(101) face of alpha-cristobalite SiO2 carrying 4.9 hydroxyls per square nanometre as single silanols, surface O atom (bonded to Si, and to Mo of the adsorbate; 0.2 Å below the adsorbate-free surface's top heavy atom) beside the adsorbed product of the step O-Mo(NtBu)2(NMe2)* + H2O → O-Mo(NtBu)(NHtBu)(NMe2)(OH)* (earlier: Mo(NtBu)2(NMe2)2 binds at O-H and loses NMe2 as HNMe2), coverage = 0.61/nm2 by PBEsol ΔSCF on r²SCAN+rVV10 geometries (remark: its lab check passed, but had no case like this; the product may have lower forms) => core-level O 1s binding energy (from the vacuum level of the adsorbate-free surface, calibrated to one measured line) 536.68 eV, core-level O 1s binding-energy shift (relative to the substrate's own line) -1.26 eV
amorphous HfO2 film with TiN(111) top and bottom electrodes and 5.2 × 10¹⁴ cm⁻² of extra oxygen, O atom (bonded to 3 Hf at 2.03 to 2.11 Å; 3.6 Å into the amorphous HfO2 from the electrode's outer plane) in a stack by LAK ΔSCF on r²SCAN geometries (remark: atoms' shifts narrowly missed their lab check; one small model of the interface; the stack has a lower, rebuilt form; the oxide's binding energies are probably too high) => core-level O 1s binding energy (from the Fermi level, calibrated to one measured line) 531.74 eV
Ru(0001), with a quarter layer of O in hcp hollows (2×2), O atom (in CH3O; bonded to C, and to 3 Ru of the surface) of the adsorbed product of the step MeOH → OMe* + H* (MeOH dissociates at a bond to H), coverage 0.99 per nm² by r²SCAN ΔSCF on r²SCAN+rVV10 geometries (remark: the product may have lower forms) => core-level O 1s binding energy (from the Fermi level, calibrated to one measured line) 531.36 eV
hydroxylated α-Al2O3(0001), with 15.3 bridging OH per nm², O atom (in C5CrO5; bonded to C; 2.7 Å above the adsorbate-free surface's top heavy atom; one of 4 alike) of the adsorbed product of the step Cr(CO)6 → Cr(CO)5* + CO, coverage 0.73 per nm² by HSE06 ΔSCF on r²SCAN+rVV10 geometries (remark: its lab check passed, but had no case like this; the product may have lower forms) => core-level O 1s binding energy (from the vacuum level of the adsorbate-free surface, calibrated to one measured line) 537.86 eV, core-level O 1s binding-energy shift (relative to the substrate's own line) 3.71 eV
hydroxylated anatase TiO2(001) slab with 4.7 terminally bound OH per nm² of surface, surface O atom (bonded to 2 H and Ti; donating an H bond to O; 0.4 Å above the adsorbate-free surface's top heavy atom) beside reacted MeSO3H (split into CH3O3S (on Ti) and H (on O)), coverage = 0.78/nm2 by HSE06 ΔSCF on r²SCAN+rVV10 geometries (remark: its lab check passed, but had no case like this; the real surface's full reconstruction is left out; other products may be lower) => core-level O 1s binding energy (from the vacuum level of the adsorbate-free surface, calibrated to one measured line) 539.36 eV, core-level O 1s binding-energy shift (relative to the substrate's own line) 3.61 eV
bare β-Ga2O3(010), surface O atom (bonded to Ga, and to C of the adsorbate; 0.2 Å above the adsorbate-free surface's top heavy atom) beside intact adsorbed acetylacetone (enol), coverage 0.73 per nm² by r²SCAN ΔSCF on r²SCAN+rVV10 geometries (remark: its lab check passed, but had no case like this; the surface is metastable, as it has a lower form; at best metastable, as a reacted form is lower; a bond of the surface opens) => core-level O 1s binding energy (from the vacuum level of the adsorbate-free surface, calibrated to one measured line) 536.70 eV, core-level O 1s binding-energy shift (relative to the substrate's own line) 0.36 eV, initial-state part of the O 1s shift (relative to the substrate's own line) 0.08 eV, final-state (screening) part of the O 1s shift (relative to the substrate's own line) 0.28 eV
hydroxylated (-111) surface of monoclinic ZrO2 with 4.5 bridging OH groups per nm², surface O atom (bonded to H and 2 Zr, and to Hf of the adsorbate; 0.2 Å below the adsorbate-free surface's top heavy atom) beside the adsorbed product of the step O-H* + O-HfCl3* → (O)2HfCl2* + HCl (earlier: HfCl4 binds at O-H and loses Cl as HCl), coverage = 0.75/nm2 by HSE06 ΔSCF on r²SCAN+rVV10 geometries (remark: its lab check passed, but had no case like this; the product may have lower forms) => core-level O 1s binding energy (from the vacuum level of the adsorbate-free surface, calibrated to one measured line) 536.09 eV, core-level O 1s binding-energy shift (relative to the substrate's own line) 1.46 eV
(110) surface of tungsten with a 2×1 superstructure of oxygen in threefold hollows at half-monolayer coverage, O atom (in ClMoO2; bonded to Mo, and to 3 W of the surface) of reacted MoO2Cl2 (split into ClMoO2 (on W) and Cl (on W)), coverage = 0.88/nm2 by RPBE ΔSCF on r²SCAN+rVV10 geometries (remark: its lab check passed, but had no case like this; other products may be lower) => core-level O 1s binding energy (from the Fermi level, calibrated to one measured line) 530.80 eV
MIM structure with a monoclinic ZrO2(010) dielectric and TiN(001) electrodes, O atom (bonded to 1 Al at 1.89 Å, 3 Zr at 2.19 to 2.38 Å and 1 Ti at 2.23 Å; bonded to the added Al; 2.2 Å into the monoclinic ZrO2(010) from the electrode's outer plane) at Al on N's site (2.4 Å into the monoclinic ZrO2(010) from the electrode's outer plane) in a stack by PBEsol ΔSCF on r²SCAN geometries (remark: atoms' shifts narrowly missed their lab check; one small model of the interface; the stack has a lower, rebuilt form; includes a wider rearrangement of the stack; atoms move off their sites; the stack's own moments are left out; the oxide's binding energies are probably too high) => core-level O 1s binding energy (from the Fermi level, calibrated to one measured line) 531.85 eV
bare Cu2O(111) surface, O atom (in C2F3O2; bonded to C, and to Cu of the surface) of reacted CF3COOH (split into C2F3O2 (on Cu) and H (on O)), coverage = 0.81/nm2 by PBEsol ΔSCF on r²SCAN+rVV10 geometries (remark: its lab check passed, but had no case like this; another termination may be more stable; the surface is metastable, as it has a lower form; includes a rearrangement of the slab; other products may be lower) => core-level O 1s binding energy (from the vacuum level of the adsorbate-free surface, calibrated to one measured line) 537.36 eV, core-level O 1s binding-energy shift (relative to the substrate's own line) 1.35 eV
hydroxylated w-ZnO(0001) with a bridging OH coverage of 5.6 nm⁻², O atom (in HOZn; bonded to H and Zn, and to Zn of the surface) of the adsorbed product of the step O-ZnEt* + OH → O-Zn(OH)* + Et (earlier: ZnEt2 binds at O-H and loses Et as C2H6), coverage = 0.92/nm2 by PBEsol ΔSCF on r²SCAN+rVV10 geometries (remark: its lab check passed, but had no case like this; the slab has an unscreened polarization field; the slab's own field lowers the top's lines by roughly 0.2 eV against the substrate's; the product may have lower forms) => core-level O 1s binding energy (from the vacuum level of the adsorbate-free surface, calibrated to one measured line) 534.81 eV, core-level O 1s binding-energy shift (relative to the substrate's own line) 1.29 eV
a-InGaZnO4 functionalized with OH at 6.9 groups/nm², surface O atom (bonded to Ga, and to Ti of the adsorbate; 0.5 Å below the adsorbate-free surface's top heavy atom) beside the adsorbed product of the step O-Ti(OiPr)3* + H2O → O-Ti(OH)(OiPr)2* + iPrOH (earlier: Ti(OiPr)4 binds at O-H and loses OiPr as iPrOH), coverage = 0.86/nm2 by HSE06 ΔSCF on r²SCAN+rVV10 geometries (remark: its lab check passed, but had no case like this; one small patch, and a learned potential made the glass; the surface is metastable, as it has a lower form; the product may have lower forms) => core-level O 1s binding energy (from the vacuum level of the adsorbate-free surface, calibrated to one measured line) 535.19 eV, core-level O 1s binding-energy shift (relative to the substrate's own line) 0.65 eV
junction of amorphous HfO2 and amorphous SiO2 between TiN(001) slabs with its oxygen content raised by 1.7 atoms per square nanometer, O atom (bonded to 3 Hf at 2.07 to 2.45 Å and 1 Ti at 2.10 Å; 3.3 Å from the defect's centre; 2.0 Å into the amorphous HfO2 from the electrode's outer plane) at interstitial H (4.0 Å into the amorphous HfO2 from the electrode's outer plane) in a stack by LAK ΔSCF on r²SCAN geometries (remark: atoms' shifts narrowly missed their lab check; one small model of the interface; the stack has a lower, rebuilt form; includes a wider rearrangement of the stack; the oxide's binding energies are probably too high) => core-level O 1s binding energy (from the Fermi level, calibrated to one measured line) 531.06 eV
a-Ta2O5 functionalized with OH at 4.7 groups/nm², surface O atom (bonded to 2 Ta, and to Al of the adsorbate; 2.2 Å below the adsorbate-free surface's top heavy atom) beside the adsorbed product of the step O-H* + O-AlMe(OiPr)* → (O)2Al(OiPr)* + CH4 (earlier: AlMe2(OiPr) monomer binds at O-H and loses Me as CH4), coverage = 0.79/nm2 by r²SCAN ΔSCF on r²SCAN+rVV10 geometries (remark: its lab check passed, but had no case like this; one small patch, and a learned potential made the glass; the surface is metastable, as it has a lower form; the product may have lower forms) => core-level O 1s binding energy (from the vacuum level of the adsorbate-free surface, calibrated to one measured line) 535.57 eV, core-level O 1s binding-energy shift (relative to the substrate's own line) 0.34 eV, initial-state part of the O 1s shift (relative to the substrate's own line) -0.21 eV, final-state (screening) part of the O 1s shift (relative to the substrate's own line) 0.55 eV
monoclinic HfO2(-111) hydroxylated to 2.3 bridged and 2.3 terminal OH groups/nm², surface O atom (bonded to 3 Hf, and to Ge of the adsorbate; 1.0 Å below the adsorbate-free surface's top heavy atom) beside intact adsorbed GeCl4, coverage = 0.76/nm2 by PBEsol ΔSCF on r²SCAN+rVV10 geometries (remark: its lab check passed, but had no case like this; at best metastable, as a reacted form is lower) => core-level O 1s binding energy (from the vacuum level of the adsorbate-free surface, calibrated to one measured line) 535.67 eV, core-level O 1s binding-energy shift (relative to the substrate's own line) 0.32 eV
GaN (10-10) face with all top gallium sites singly occupied by NH2 and all top nitrogen sites singly occupied by hydrogen, O atom (in O2; bonded to O) of reacted O3 (split into H2NO (with NH2 from the slab, with no bond to the surface) and O2 (on Ga)), coverage = 1.01/nm2 by PBEsol ΔSCF on r²SCAN+rVV10 geometries (remark: its lab check passed, but had no case like this; other products may be lower; less sure, as electrons probably drifted into a level that the hole pulls down) => core-level O 1s binding energy (from the vacuum level of the adsorbate-free surface, calibrated to one measured line) 536.41 eV
amorphous SiO2 film with TiN(001) top and bottom electrodes and 1.7 × 10¹⁴ cm⁻² of extra oxygen, O atom (bonded to 2 Si at 1.64 to 1.75 Å and 1 Ti at 2.18 Å; 3.3 Å from the defect's centre; 2.1 Å into the amorphous SiO2 from the electrode's outer plane) at F on O's site (2.0 Å into the amorphous SiO2 from the electrode's outer plane) in a stack by r²SCAN ΔSCF (remark: atoms' shifts narrowly missed their lab check; one small model of the interface; the oxide's binding energies are probably too high) => core-level O 1s binding energy (from the Fermi level, calibrated to one measured line) 532.71 eV
(OH + H)/Ge(100)-(2×1) (one pair per dimer, all OH on one side of the row), O atom (in O2; bonded to O, and to Ge of the surface; one of 2 alike) of reacted O3 (split into O (on Ge) and O2 (on Ge)), coverage = 0.78/nm2 by PBEsol ΔSCF on r²SCAN+rVV10 geometries (remark: other products may be lower; less sure, as electrons probably drifted into a level that the hole pulls down) => core-level O 1s binding energy (from the vacuum level of the adsorbate-free surface, calibrated to one measured line) 536.20 eV
β-Si3N4 (10-10) surface without adsorbates, O atom (bonded to H and C, and to Si of the surface) of intact adsorbed MeOH, coverage = 0.76/nm2 by HSE06 ΔSCF on r²SCAN+rVV10 geometries (remark: its lab check passed, but had no case like this) => core-level O 1s binding energy (from the vacuum level of the adsorbate-free surface, calibrated to one measured line) 542.24 eV
bare hexagonal La2O3(0001) surface, surface O atom (bonded to 4 La; 0.8 Å below the adsorbate-free surface's top heavy atom) beside intact adsorbed HfCl4, coverage = 0.83/nm2 by r²SCAN ΔSCF on r²SCAN+rVV10 geometries (remark: its lab check passed, but had no case like this; a little less sure, as it converged slowly) => core-level O 1s binding energy (from the vacuum level of the adsorbate-free surface, calibrated to one measured line) 533.05 eV
bare Cu(111), O atom (bonded to C; O-C 1.17 Å; one of 6 alike) of intact adsorbed Co2(CO)8, coverage 1.14 per nm² by r²SCAN ΔSCF on r²SCAN+rVV10 geometries (remark: its lab check passed, but had no case like this; at best metastable, as a reacted form is lower) => core-level O 1s binding energy (from the Fermi level, calibrated to one measured line) 531.58 eV
bare Al(111) slab, O atom (bonded to Ru) of intact adsorbed RuO4, coverage = 0.91/nm2 by PBEsol ΔSCF on r²SCAN+rVV10 geometries (remark: its lab check passed, but had no case like this; at best metastable, as a reacted form is lower; a charge-transfer final state, so the main line may lie higher) => core-level O 1s binding energy (from the Fermi level, calibrated to one measured line) 529.98 eV
bare Mo(110) slab, O atom (bonded to C, and to 2 Mo of the surface; one of 2 alike) of intact adsorbed dicobalt hexacarbonyl tert-butylacetylene, coverage = 0.65/nm2 by PBEsol ΔSCF on r²SCAN+rVV10 geometries (remark: its lab check passed, but had no case like this; partly dissociated, with a bond stretched by over 18%) => core-level O 1s binding energy (from the Fermi level, calibrated to one measured line) 531.48 eV
(OH + H)/Si(100)-(2×1) (one pair per dimer, all OH on one side of the row), O atom (in a molecule with no bond to the surface; bonded to C; accepting 2 H bonds from O) of intact adsorbed benzaldehyde, coverage = 0.85/nm2 by r²SCAN ΔSCF on r²SCAN+rVV10 geometries (remark: its lab check passed, but had no case like this; the surface is metastable, as it has a lower form; at best metastable, as a reacted form is lower; less sure, as electrons probably drifted into a level that the hole pulls down) => core-level O 1s binding energy (from the vacuum level of the adsorbate-free surface, calibrated to one measured line) 537.28 eV